First-principles data

## Ag2PdF4, (010) film, about 9 Å thick (on the ordered crystal's own axes), with Cl for the outermost F
DFT (PBEsol) results
CBM depth below vacuum: 4.73 eV

## rhombohedral B2 P1 Sb1 [R3m], (11-20) surface plane, 3.5-Å-thick slab
DFT (r2SCAN) results
CBM depth below vacuum: 4.13 eV

## Cs1 H1 Se1, film with its surfaces parallel to the (100) planes, ~10 Å thick, indexed on the ordered crystal's axes, outermost Cs replaced by Tl
optB86b-vdW results
CBM depth below vacuum: 2.87 eV

## rhombohedral Se1 Te2 [R3m], isolated sheet, 1L nanosheet
r2SCAN+D3(BJ) results
remark: doubtful
CBM depth below vacuum: 4.92 eV